near-interface Si dangling bond (back-bonds: 2 Si, 1 O) + H, Hf0.5Zr0.5O2/SiO2/Si(001), interface 1 (SiO2 on the upper Si(001) face), 0.6 Å into the Si by r²SCAN (remark: one site in one model; a lower structure may be missing; the same calculation in HSE06 missed its lab check) → BE w.r.t. interstitial H at 6.5 Å into Si (BE > 0 if bound, EF = E_VBM of Si) 2.11 eV, E_bind w.r.t. interstitial H lying 6.5 Å into the Si (mid-gap Fermi energy in Si, positive for exothermic binding) 2.61 eV, Eb (relative to H_i at 6.5 Å depth in Si, EF = EC of Si, positive if bound) 2.56 eV
O-vacancy–H complex near the interface of HfO2 on SiO2 on Si(001) (model 2), interface 1 (SiO2 on the upper Si(001) face), 0.0 Å into the Si by HSE06 (remark: one site in one model; not checked against measurements) → BE w.r.t. interstitial H at 6.5 Å into Si (BE > 0 if bound, EF = E_VBM of Si) 0.89 eV, E_bind w.r.t. interstitial H lying 6.5 Å into the Si (mid-gap Fermi energy in Si, positive for exothermic binding) 0.89 eV, Eb (relative to H_i at 6.5 Å depth in Si, EF = EC of Si, positive if bound) 0.68 eV